formula, space group, system, functional, remark, formation energy [eV/atom]
ZrTiN, No. 59, -, r2SCAN+SOC, -, -1.36
BaPdGa, P63/mmc, -, LDA, -, -0.59
inverse Heusler Fe2CoGe, -, -, PBEsol, -, -0.21
Sr3In4Ge2, No. 12, -, PET-OMAD-S (machine-learned potential), -, -0.49
Nb2MoGa2, No. 127, -, r2SCAN+SOC, doubtful: it includes the strain energy of another functional's geometry, -0.34
RhAlIn2, No. 62, -, r2SCAN, -, -0.36
SrZn2Al2, I4/mmm, -, PBEsol, -, -0.29
NiTa2Se6, No. 12, "freestanding sheet, 1 layer thick", rVV10, -, -0.50
CsUHfTe5, No. 51, -, r2SCAN, -, -1.08
Cd5STe3Se, No. 8, -, PET-MAD-S 1.6 (machine-learned potential), -, -0.51
Cu4ZnCdGe2S4Te4, No. 1, -, PBEsol, -, -0.28
Cd8S5SeTe2, Pmm2, -, SevenNet-0 (machine-learned potential), -, -0.59
YNiAu, No. 14, -, rVV10, doubtful: it includes the strain energy of another functional's geometry, -0.62
Hf5Te4, No. 87, -, r2SCAN+D3(BJ), -, -0.75
Sr2SnBiO6, Fm-3m, -, TPSS, -, -1.99
Nb3S4, No. 164, -, MACE-MPA-0 (machine-learned potential), doubtful: it includes the strain energy of another functional's geometry, -1.05